Ir replacing Nb (Ir_Nb) in NbC [Fm-3m] was studied in PBEsol on r²SCAN geometries (remark: not checked against measurements; the ideal crystal is unstable in this method), where its Ir impurity formation energy, referenced to bulk Ir and bulk Nb equals 4.15 eV. Within r²SCAN+rVV10 on rescaled r²SCAN geometries, interstitial S in WN [Pm-3m] (most stable site, S takes a site of N and pushes that atom out, S next to 4 W and 8 N, host N displaced off the lattice sites, S taken from H2S with release of H2) (remark: not checked against measurements; the lowest interstitial has a host atom off its site, which may take a high barrier to reach; in the undisturbed crystal it would dissolve less, bind to vacancies more strongly and perhaps move faster) is found to have an E_sol (no ZPE) of 2.84 eV and a heat of solution with the ZPE correction calculated in r2SCAN of 2.78 eV. an interstitial Cd in p-OSG (SiCOH), CH3/Si = 2/3 (charge +1, Fermi level at mid-gap, mean over cells' lowest sites) was studied in r2SCAN meta-GGA (remark: not checked against measurements; the glass is a bond-switching model), where its solution energy with respect to elemental bulk Cd equals 2.19 eV and its incorporation energy relative to an isolated Cd atom equals 1.12 eV. Within RPBE on r²SCAN geometries, Os replacing Al (Os_Al) in Ti2AlN [P63/mmc] (remark: not checked against measurements) is found to have an Os impurity formation energy, referenced to bulk Os and bulk Al of 0.72 eV. Within DD-PBE0 on r²SCAN geometries, an extra Ni atom in amorphous Al2SiO5 (charge +2, Fermi level at mid-gap, mean over cells' lowest sites) (remark: not checked against measurements; a learned potential made the glass) is found to have an incorporation energy relative to an isolated Ni atom of -3.45 eV. Na replacing Hf (Na_Hf) in HfB2 [P6/mmm] was studied in RPBE on r²SCAN geometries (remark: not checked against measurements; may not be converged with the cell's size), where its Na impurity formation energy, referenced to bulk Na and bulk Hf equals 3.96 eV. Interstitial V in NiSi [Pnma] was studied in r2SCAN meta-GGA (remark: not checked against measurements; it pushes an atom of Ni off its site), where its V defect formation energy (reference: elemental bulk V) equals 1.75 eV. Within r2SCAN meta-GGA, B interstitial in a-Pd80Si20 (relaxed from the largest voids, mean over sites) (remark: not checked against measurements; a learned potential made the glass) is found to have a solution energy with respect to elemental bulk B of -0.21 eV and an E_sol at the saddle point of the easiest hop, referenced to bulk B of 0.35 eV.